Compound & System & Functional & Remark & Energy difference between the polarities (polarized up minus down) [J/m²] \\
\hline
slab of Pca2_1 Hf$_{0.5}$Zr$_{0.5}$O$_{2}$(111) in contact on both sides with the (111) surface of short-circuited iridium electrodes & 6 cation planes thick, ordered alloy, fcc Ir strained to fit the film, abrupt single-domain model, polarization counted from cubic fluorite, with 1/2 O added and 1/2 H added for each outermost cation at its top interface & PBEsol with a finer k-mesh on r2SCAN+rVV10 geometries & not checked against measurements & -0.29 \\
a shorted capacitor of polar (Pca21) Hf0.5Zr0.5O2 (001) between O-ended RuO2(100) electrodes & 8 cation planes thick, ordered alloy, rutile RuO2 strained to fit the film, abrupt single-domain model, polarization counted from cubic fluorite, with 1/2 O added and 1/2 H added for each outermost cation at its top interface & LDA on r2SCAN+rVV10 geometries & not checked against measurements; an energy is sensitive to spin & -0.85 \\
short-circuited VN(001)/BaTiO$_{3}$(001)/VN(001) heterostructure with BaTiO$_{3}$ in the tetragonal P4mm phase & 16 cation planes thick, ending in TiO2 below and BaO above, rock-salt VN strained to fit the film, abrupt single-domain model & r2SCAN+rVV10 & not checked against measurements & -0.02 \\
polar Pca2_1 Hf$_{0.5}$Zr$_{0.5}$O$_{2}$(001) slab between the (110) faces of two molybdenum electrodes shorted together & 8 cation planes thick, ordered alloy, bcc Mo strained to fit the film, abrupt single-domain model, polarization counted from cubic fluorite, with Mo in place of all the outermost cations and 1 O added for each outermost cation at its top interface & spin-polarized r2SCAN+rVV10 on geometries relaxed without spin & not checked against measurements; an energy is sensitive to spin & -1.03 \\